First-principles data

* (CH3)2NNH2 adsorbed on Mo/N-terminated β-Mo2N(001): r2SCAN+rVV10//rev-vdW-DF2 (remark: the same calculation in rev-vdW-DF2 missed its lab check) binding energy to the surface (negative if bound) -2.02 eV, formation energy taking CH<sub>4</sub>(g), NH<sub>3</sub>(g) and H<sub>2</sub>(g) as reference states 1.73 eV
* H-terminated 4H-SiC(000-1), neutral N atom on Si's site, cell area 0.98 nm²: r2SCAN+rVV10 (remark: includes a rearrangement of the surface; its k-points omit Γ, so the gap may be too wide) highest occupied level of the slab (with N in the sixth atomic layer, relative to vacuum) -3.12 eV, lowest unoccupied level of the slab (with N in the sixth atomic layer, relative to vacuum) -1.94 eV
* (2×2) N-adatom reconstruction of InN(0001) (otherwise H-covered), reaction NH2* + H* → NH3(g) (recombinative desorption) at an adatom and the nearest rest atom (N-H and In-NH2), 1.30 nm² supercell: r2SCAN+rVV10 QTAIM (Bader) charge of the reacting In atom at the transition state 1.56 e, QTAIM (Bader) charge of the reacting H atom at the transition state 0.47 e
* 4-atom Mo cluster on bare Si0.5Ge0.5(100), with buckled dimers (p(2×2)), lowest-energy isomer identified, without surface reaction: HSE06+D3(BJ)//r2SCAN+rVV10 (remark: the same calculation in r2SCAN+rVV10 missed its lab check; may include a change of the surface itself; an atom lies within the surface; a much lower form may have been missed; rests on an intact structure that is metastable against reacting with the surface; the program warned about an electronic state; the flat form isn't level) energy gain per atom on clustering of isolated adatoms (positive if clustering is favorable) 0.79 eV, energy released per atom on forming the adsorbed cluster from free gas-phase atoms (positive if exothermic) 4.38 eV, energy to split into supported clusters of 2 and 2 atoms 0.68 eV